At the PBEsol level, Ga2 Ni1 Pt4 Re1 (R-3m) shows a formation enthalpy of -0.09 eV/atom.

When Mg1 Zn2 (Mg1 Zn2 type (C14), P63/mmc) is measured, the formation enthalpy is -32.7 kJ/mol (298 K). At the revTPSS level, Mg1 Zn2 (C2/c) (remark: doubtful: it includes the strain energy of another functional's geometry) shows a formation enthalpy of -0.01 eV/atom.

According to LDA, Pb3HfF10 (Pmmm) (remark: doubtful: it includes the strain energy of another functional's geometry) has a formation enthalpy of -2.94 eV/atom.

At the PBE level, Cd1 Mg1 O4 Zn2 (P3m1) (remark: doubtful: it includes the strain energy of another functional's geometry) shows a formation enthalpy of -1.58 eV/atom.

At the r2SCAN+rVV10 level, W2Re2SeTe7 (P3m1) shows a formation enthalpy of 0.02 eV/atom.

At the PET-OMAD-S+D3(BJ) (machine-learned potential) level, ordered GaSe0.25S0.75 (P3m1) shows a formation enthalpy of -0.67 eV/atom.

At the LDA level, Li2BiNbS6 (R3) (remark: doubtful: it includes the strain energy of another functional's geometry) shows a formation enthalpy of -0.70 eV/atom.

At the BLYP level, Al4 Co1 Ni1 Pt2 (Amm2) (remark: doubtful: it includes the strain energy of another functional's geometry) shows a formation enthalpy of -0.76 eV/atom.

At the PBE level, CsRbSnF6 (P-3m1) (P-3m1 order with 100% unlike pairs) (remark: doubtful: it includes the strain energy of another functional's geometry) shows a formation enthalpy of -2.74 eV/atom.

At the PBEsol level, a sheet of PtSSe shows a formation enthalpy of -0.37 eV/atom.

According to PBEsol, Ag1 La1 Se8 W2 (I-4) has a formation enthalpy of -0.37 eV/atom.

At the rev-vdW-DF2 level, Pb5 S1 Se2 Te2 (Imm2) (remark: doubtful: it includes the strain energy of another functional's geometry) shows a formation enthalpy of -0.49 eV/atom.

According to PBE, InTaO4 (Cmc21) has a formation enthalpy of -2.24 eV/atom.

According to r2SCAN, ZnHgSeTe (Pmm2) (remark: doubtful: it includes the strain energy of another functional's geometry) has a formation enthalpy of -0.42 eV/atom.

At the SevenNet-0 (machine-learned potential) level, Cu4 Ge2 Zr3 (P-62m) shows a formation enthalpy of -0.48 eV/atom.

At the SevenNet-0 (machine-learned potential) level, Mo4 Se3 (R-3m) (remark: doubtful: it includes the strain energy of another functional's geometry) shows a formation enthalpy of 0.15 eV/atom.

According to revPBE, CaZrO2S (P4/mmm) (remark: doubtful: it includes the strain energy of another functional's geometry) has a formation enthalpy of -2.50 eV/atom.

At the PBEsol level, CsGeIBr2 (P4/mmm) (remark: doubtful: it includes the strain energy of another functional's geometry) shows a formation enthalpy of -1.18 eV/atom.

According to MACE-MPA-0 (machine-learned potential), Co1 Mn1 Ni6 (R-3m) has a formation enthalpy of 0.05 eV/atom.

At the PBE+D4 level, Cl8 Li6 Mg1 (Fm-3m) (remark: doubtful: it includes the strain energy of another functional's geometry) shows a formation enthalpy of -1.96 eV/atom.

According to PET-OMAD-S (machine-learned potential), Re1 S1 Sn1 Te3 (P3m1) (remark: doubtful: it includes the strain energy of another functional's geometry) has a formation enthalpy of 0.03 eV/atom.

At the PBE level, SiGeO4 (Cmmm) shows a formation enthalpy of -2.04 eV/atom.

According to PET-OMat-S (machine-learned potential), Ge3 Hf1 Si2 (P3m1) has a formation enthalpy of 0.22 eV/atom.

According to PBE, kagome FeGe (spins ferromagnetic) (remark: doubtful: it includes the strain energy of another functional's geometry) has a formation enthalpy of -0.12 eV/atom.

According to PET-MAD-S 1.6 (machine-learned potential), Ag2 As1 Na4 Sb1 (Amm2) has a formation enthalpy of -0.46 eV/atom.

According to PET-OMat-S (machine-learned potential), Pb8 S1 Se4 Te3 (P3m1) has a formation enthalpy of -0.41 eV/atom.

According to revPBE, ordered W0.5Mo0.5N (P3m1) (remark: doubtful: it includes the strain energy of another functional's geometry) has a formation enthalpy of -0.36 eV/atom.

According to PBEsol, cubic LaTiO3 (Pm-3m) has a formation enthalpy of -3.27 eV/atom.

According to PET-MAD-S 1.6 (machine-learned potential), Ag1 Ca1 N2 Sc1 (R3m) has a formation enthalpy of -0.68 eV/atom.

At the PBEsol level, Cd6P3As (R-3m) shows a formation enthalpy of 0.15 eV/atom.

In experiments on Cu1 Fe2 O4 (phase not stated), the formation enthalpy is -230.69 kcal/mol (single crystal, 298 K). According to PBEsol, Cu1 Fe2 O4 (Fd-3m) has a formation enthalpy of -1.18 eV/atom.

According to PET-OMat-S (machine-learned potential), Al1 Mo1 Ta1 Ti1 (F-43m) has a formation enthalpy of -0.22 eV/atom.